{"compound": "Lu15Bi16ReO48", "space_group": "#1", "method": "r2SCAN", "formation energy [eV/atom]": -2.4}
{"compound": "Pt2Te3", "space_group": "R-3m", "method": "rev-vdW-DF2", "formation energy [eV/atom]": -0.4}
{"compound": "Ta54B", "space_group": "#123", "system": "spin-unpolarized", "method": "r2SCAN", "formation energy [eV/atom]": 0.0}
{"compound": "ScInTe2", "space_group": "#166", "method": "r2SCAN+rVV10", "formation energy [eV/atom]": -1.0}
{"compound": "K2MgSnTe4", "space_group": "#121", "method": "HSE06", "formation energy [eV/atom]": -0.9}
{"compound": "Ca5Al2Si3O14", "space_group": "#1", "method": "r2SCAN", "formation energy [eV/atom]": -3.3}
{"compound": "InGa3Se4", "space_group": "#186", "method": "r2SCAN", "formation energy [eV/atom]": -0.7}
{"compound": "Sr5Si2N6", "space_group": "#19", "method": "r2SCAN", "formation energy [eV/atom]": -1.2}
{"compound": "MgCd4Te5", "space_group": "P3m1", "method": "r2SCAN+rVV10", "formation energy [eV/atom]": -0.6}
{"compound": "Hg3ZnTe4", "space_group": "#121", "method": "r2SCAN+rVV10", "formation energy [eV/atom]": -0.2}
{"compound": "PbZrO4", "space_group": "#13", "method": "PBEsol", "formation energy [eV/atom]": -2.2}
{"compound": "LiWMoO3(PO4)2", "space_group": "#8", "method": "r2SCAN+U", "formation energy [eV/atom]": -2.3}
{"compound": "TlBi4Cu3W8O32", "space_group": "#2", "method": "HSE06", "formation energy [eV/atom]": -1.7}
{"compound": "Mg2PtSn", "space_group": "#61", "system": "spin-unpolarized", "method": "r2SCAN", "formation energy [eV/atom]": -0.6}
{"compound": "Co7Pt", "space_group": "#225", "method": "PBEsol", "formation energy [eV/atom]": 0.0}
{"compound": "Hf3Zr2N4", "space_group": "#12", "method": "r2SCAN", "formation energy [eV/atom]": -1.7}